the third transition state in the aqueous cleavage of the Si-N bond of Si(NH2)(OH)2-NHSiH3 (a cluster model of silicon nitride) by HF with H3PO4 (3 further explicit waters, etchant at 1 mol/L, its parts already together, associative path; at this point: Si-F forms and H transfer) was studied in B3LYP-D4/C-PCM, where its Si(central)–N(leaving) bond length equals 1.935 Å, its magnitude of the unstable-mode frequency equals 243 cm-1, its length of the forming Si–F bond equals 2.466 Å and its angle θ between the incipient bond and the bond to the leaving group (LG) equals 84 °.